Formula, Space group, Case, Functional, Remark, Result
Hf2S, No. 194, "Y(Hf), 1 out of 16", r2SCAN, -, unit-cell edge length a 3.401 Å; cell length c 11.82 Å; average distance from the dopant site to its 3 nearest neighbors 2.716 Å; volume change per atom 1.883 %
P2S5, No. 15, "Ge(P), 1 out of 8", r²SCAN0, -, computed energy of the lowest unoccupied state relative to the highest occupied state 2.002 eV; M_tot per cell 1 μ_B; largest local magnetic moment (spin contribution) 0.404 μ_B
Rb5K3Th2Se8, P1, -, PBEsol, -, alloy formation enthalpy from the C2/m parent compounds K4ThSe4 and Rb4ThSe4 2.023 meV/atom
La3Pt2CuIn3, P31m, "Sr substituting for La, 1 in 9", r2SCAN, -, energy of substitution 0.79 eV
SrRuPF (100) surface, No. 129, t_film = 8.0 Å, r²SCAN+SOC, -, vacuum work function 3.51 eV
Ba4SeTe3, No. 65, "P(Se), 1 out of 4", HSE06, "doubtful: the k-mesh, or the interpolation on it, may be too coarse", computed largest energy gap near the Fermi level 1.649 eV; computed energy of the lowest unoccupied state relative to the highest occupied state 0.000 eV
Ag4In4TeSe7, No. 1, -, HSE06, doubtful: it includes the strain energy of another functional's geometry, alloy formation enthalpy from the P21 parent compounds AgInTe2 and AgInSe2 1.682 meV/atom
MgNi2Cu3, No. 166, -, MACE-MPA-0 (machine-learned potential), -, incompressibility 121 GPa
BaSrBiAt, R3m, -, r²SCAN+D4+SOC, -, CBM effective mass 0.16 m_0
Ir2Co3 (110) surface, No. 139, t_film = 3.7 Å, PBEsol, -, vacuum work function 5.21 eV
Y8GaSb3Te4, No. 166, "neutral Ga(Sb), relative to the pure elements, supercell of 32 atoms", LDA, doubtful: it includes the strain energy of another functional's geometry, defect formation enthalpy ΔH_f 1.67 eV
CaRu2GeAs (100) surface, No. 107, t_film = 8.4 Å, SevenNet-l3i5 (machine-learned potential), -, surface energy γ 1.41 J m⁻²